Calculated properties

Formula	Symmetry	Case	Functional	Remark	Result	experiment
MgCo2Zn3SnSi	P3m1	2 + 2 superlattice	vdW-DF2	doubtful: it includes the strain energy of another functional's geometry	E$_{form}$ 0.05 eV atom⁻¹	-
Mn3Fe3Ge2	Pmmm	1 + 1 superlattice	PET-OMat-S (machine-learned potential)	-	bulk modulus B 196 GPa	-
ordered Ta$_{0.5}$Nb$_{1.5}$CoNi	I4mm	periodic 1/1 multilayer	r2SCAN+rVV10	-	E$_{form}$ -0.04 eV atom⁻¹	-
Ge1 Ni1 Pd1 Pt2 Si1	P3m1	periodic 3/3 multilayer	r²SCAN	-	E$_{form}$ -0.48 eV atom⁻¹	-
orthorhombic GeS	Pnma	-	revM06	-	computed bandgap energy 3.19 eV	band gap = 1.65 eV
Pt2 Rh1	I4/mmm	-	PET-OMat-S (machine-learned potential)	-	E$_{form}$ -0.02 eV atom⁻¹	-
cubic CaNbO$_{3}$	-	-	PBEsol	-	DOS within ~0.4 eV of E$_{F}$ 0.238 states/eV per atom; Hill shear modulus 69.82 GPa; Young's modulus (Voigt–Reuss–Hill average) 186.9 GPa; elastic constant C$_{11}$ 400.6 GPa; elastic constant C$_{12}$ 88.32 GPa; elastic constant C$_{44}$ 37.93 GPa	-
Co4 Fe1	I4/m	-	PBEsol	-	volume 10.6 Å³/atom	-
MnAg4ZnAl2	P4/mmm	-	MS0	-	DOS within ~0.4 eV of E$_{F}$ 0.314 states/eV per atom; spin polarisation near the Fermi level -22.64 %; maximum spin magnetic moment on a single atom 3.992 μ_B	-
Au1 Cu1 La2 Pt2 Zn4	P$\bar{4}$m2	periodic 1/1 multilayer	mBEEF	-	computed bandgap energy 0.00 eV	-
1T-TiS$_{2}$	-	-	r2SCAN+rVV10	doubtful: the gap is so narrow that the bands may be crossed or inverted	computed bandgap energy 0.13 eV	band gap = 0.17 eV (1T)
CdHgO2	P21/c	2 + 2 superlattice	PBEsol	-	computed bandgap energy 0.31 eV	-
ordered Zn$_{0.5}$Cd$_{0.5}$As$_{2}$	F222	periodic 1/1 multilayer	PBEsol	-	volume 22.7 Å³/atom	-
Ir3 Ni2 Pt1	P3m1	-	HSE06	-	computed bandgap energy 0.00 eV	-
ordered In$_{2}$Te$_{0.5}$S$_{0.5}$	Amm2	-	PET-MAD-S 1.6 (machine-learned potential)	-	ω$_{max}$(Γ) of the simulation cell 135.2 cm^-1	-
Co1 Mn2 Rh1 Zn4	P4/mmm	periodic 1/1 multilayer	AM05	-	DOS within ~0.4 eV of E$_{F}$ 0.659 states/eV per atom; spin polarisation near the Fermi level -47.15 %; maximum spin magnetic moment on a single atom 3.512 μ_B	-
ordered Cd$_{0.5}$Hg$_{0.5}$Se$_{0.25}$Te$_{0.75}$	P3m1	periodic 2/2 multilayer	SCAN	doubtful: it includes the strain energy of another functional's geometry	E$_{form}$ -0.36 eV atom⁻¹	-
Ga1 Nb1	I4$_{1}$/amd	-	revTPSS	-	DOS within ~0.4 eV of E$_{F}$ 0.345 states/eV per atom	-
Au1 Cs1 Hg1 Se1 Te1	Aem2	periodic 1/1 multilayer	PBEsol	-	volume 33.1 Å³/atom	-
Au1 Cu1 Hg1 La1	Amm2	periodic 1/1 multilayer	PET-MAD-S 1.6 (machine-learned potential)	-	bulk modulus B 73 GPa	-
ordered Zn$_{0.5}$Cd$_{0.5}$Se	R3m	periodic 2/2 multilayer	PET-MAD-S 1.6 (machine-learned potential)	-	bulk modulus B 53 GPa	-
P2 Sc1 Ti3	I4mm	-	PBEsol	-	DOS within ~0.4 eV of E$_{F}$ 0.743 states/eV per atom	-
Bi1 Cd1 H1 Sr1	P4/nmm	-	PET-OMAD-S (machine-learned potential)	-	E$_{form}$ -0.50 eV atom⁻¹	-
Pb3 S2 Se2 Sn1	Pmm2	periodic 1/1 multilayer	PBEsol	-	E$_{form}$ -0.50 eV atom⁻¹	-